DFT results

| Formula | Space group | Functional | Result |
|---|---|---|---|
| V₃Te₂ | No. 139 | LDA | elastic modulus C33 69.11 GPa; elastic modulus C44 10.46 GPa; VRH Poisson's ratio 0.303 |
| Co2MoSi3 | P-4m2 | GGA-PBEsol | elastic modulus C33 351.6 GPa; elastic modulus C44 99.11 GPa; VRH Poisson's ratio 0.285; speed of sound (longitudinal, polycrystalline) 7.493 km s⁻¹; transverse wave speed cT in a polycrystalline solid 4.111 km s⁻¹; elastic-constant Debye temperature TD 576.6 K |
| V₂ZrBaO₈ | No. 164 | GGA-PBEsol | elastic modulus C33 100.5 GPa; elastic modulus C44 24.17 GPa; VRH Poisson's ratio 0.330; speed of sound (longitudinal, polycrystalline) 5.222 km s⁻¹; transverse wave speed cT in a polycrystalline solid 2.632 km s⁻¹; elastic-constant Debye temperature TD 345.3 K |
| Zn₂PtRhTi₂ | No. 187 | r²SCAN | elastic modulus C33 278.9 GPa; elastic modulus C44 27.07 GPa; VRH Poisson's ratio 0.375; speed of sound (longitudinal, polycrystalline) 4.869 km s⁻¹; transverse wave speed cT in a polycrystalline solid 2.175 km s⁻¹; elastic-constant Debye temperature TD 299.3 K |
| Sr₂BN₂Cl | No. 166 | BEEF-vdW | elastic modulus C33 70.72 GPa; elastic modulus C44 11.65 GPa; VRH Poisson's ratio 0.327; speed of sound (longitudinal, polycrystalline) 4.582 km s⁻¹; transverse wave speed cT in a polycrystalline solid 2.323 km s⁻¹; elastic-constant Debye temperature TD 278.5 K |
| YSc2InN4 | P4/mmm | GGA-PBEsol | elastic modulus C33 348.4 GPa; elastic modulus C44 135.3 GPa; VRH Poisson's ratio 0.220; speed of sound (longitudinal, polycrystalline) 7.859 km s⁻¹; transverse wave speed cT in a polycrystalline solid 4.709 km s⁻¹; elastic-constant Debye temperature TD 670.5 K |
| Zr₂ScN₃ | No. 164 | r²SCAN | elastic modulus C33 449.2 GPa; elastic modulus C44 178.2 GPa; VRH Poisson's ratio 0.221; speed of sound (longitudinal, polycrystalline) 8.623 km s⁻¹; transverse wave speed cT in a polycrystalline solid 5.162 km s⁻¹; elastic-constant Debye temperature TD 746.4 K |
| TaNb₄C₂N₃ | No. 187 | GGA-PBEsol | elastic modulus C33 814.6 GPa; elastic modulus C44 158.7 GPa; VRH Poisson's ratio 0.249; speed of sound (longitudinal, polycrystalline) 7.816 km s⁻¹; transverse wave speed cT in a polycrystalline solid 4.518 km s⁻¹; elastic-constant Debye temperature TD 673.5 K |
| HfTi₄ZrN₆ | No. 156 | GGA-PBEsol | elastic modulus C33 490.2 GPa; elastic modulus C44 216.6 GPa; VRH Poisson's ratio 0.233; speed of sound (longitudinal, polycrystalline) 8.417 km s⁻¹; transverse wave speed cT in a polycrystalline solid 4.965 km s⁻¹; elastic-constant Debye temperature TD 758.3 K |
| Ti₂ZrScP₂ | No. 107 | GGA-PBEsol | elastic modulus C33 298.9 GPa; elastic modulus C44 96.31 GPa; direction-averaged ωp 3.653 eV; in-plane Drude plasma frequency 4.087 eV; ħω_p,c 2.572 eV; orientationally averaged ρλ figure of merit 13.51 10⁻¹⁶ Ω m² |
| Al₈P₄As₃Sb | No. 156 | GGA-PBEsol | elastic modulus C33 153.2 GPa; elastic modulus C44 31.05 GPa; VRH Poisson's ratio 0.280; empirically estimated Vickers hardness 5.883 GPa; speed of sound (longitudinal, polycrystalline) 6.318 km s⁻¹; transverse wave speed cT in a polycrystalline solid 3.493 km s⁻¹ |
| Al₂Zn₂Se₃Te₂ | No. 164 | rVV10 | elastic modulus C33 58.50 GPa; elastic modulus C44 12.10 GPa; VRH Poisson's ratio 0.292 |